DFT results

Q: What does r2SCAN give for Au substituting for Ga in wurtzite GaN [P63mc] (25% Au) (remark: doubtful)?
A: The net magnetic moment of the simulation cell (spin only) is 0.412 Bohr magnetons and the maximum atom-resolved spin moment is 0.199 Bohr magnetons.

Task: estimate the HISS result for Ba2SnBi2 (100) [Cmc2_1] (4.7-Å-thick slab).
Answer: theoretical band-gap energy 1.44 eV

Task: estimate the OFR2 result for VCuAl [P4/nmm].
Answer: DOS within ~0.4 eV of E_F 0.573 states/eV per atom

Task: estimate the mBEEF result for HfZrN (11-20) [P3m1] (8.1-Å-thick slab) (remark: doubtful: it includes the strain energy of another functional's geometry).
Answer: surface energy 1.98 J/m²

Task: estimate the HSE06 result for a neutral C vacancy in Zr3C2Sn [P63/mmc] (36-atom cell).
Answer: DOS within ~0.4 eV of E_F 0.299 states/eV per atom

Task: estimate the r2SCAN+SOC result for Ag incorporated on the Zr sublattice in rock-salt ZrN (on 1 of 27 sublattice sites).
Answer: substitutional energy 4.96 eV

Q: What does MACE-MPA-0 (machine-learned potential) give for Si incorporated on the Al sublattice (next to 2 Al and 10 Ni) in Ni13Al3 [Amm2] (on 1 of 6 sublattice sites)?
A: The substitutional energy is -0.05 eV.

Q: What does rMS-RPBEl give for Ir4RhAl5 [P4/mmm] (remark: doubtful: it includes the strain energy of another functional's geometry)?
A: The formation energy is -1.02 eV/atom.

Task: estimate the WC result for NbMo (100) [P4/nmm] (9.0-Å-thick slab) (remark: doubtful).
Answer: DOS within ~0.2 eV of E_F 0.918 states/eV per atom

Task: estimate the PBEsol result for BaY2NiO5 (100) [Immm] (7.5-Å-thick slab) (remark: not the ground state; doubtful: two programs disagree under PBEsol).
Answer: ionization potential 3.34 eV

Q: What does HSE06 give for BaGdO3 (10-10) [R-3c] (3.6-Å-thick slab) (remark: doubtful: the cells may differ in a second way, such as a distortion that only some of them made, so their differences needn't come from the stated change)?
A: The EA is 4.01 eV.

Q: What does CAM-B3LYP give for Mg2GeSe4 [Fd-3m]?
A: The atomic volume is 22.8 Å^3/atom.

Task: estimate the rVV10 result for a two-dimensional structure of W3Mo2S6Se4 [Cm] (number of layers: 1).
Answer: ionization potential 5.65 eV

Task: estimate the HISS result for the (100) surface of V8Au [I4/mmm] (17.7 Å film) (remark: doubtful: it includes the strain energy of another functional's geometry).
Answer: surface energy 2.90 J/m²

Task: estimate the HISS result for a two-dimensional structure of PbSnSe2 [R3m] (3 ML) (remark: doubtful).
Answer: WF 5.83 eV

Q: What does PET-OMat-S+D3(BJ) (machine-learned potential) give for AlBNP [P3m1]?
A: The atomic volume is 11.3 Å^3/atom.